- MoSSe, two-dimensional (2D) nanosheet: HSE06 (remark: doubtful) electron affinity 4.19 eV
- Zr2SSe3, two-dimensional (2D) nanosheet: PBE electron affinity 5.54 eV
- WSe2, two-dimensional (2D) nanosheet, lattice parameters set to WS2 values: PBEsol electron affinity 3.58 eV
- SiPH6F, two-dimensional (2D) nanosheet: TPSS (remark: doubtful) electron affinity 2.18 eV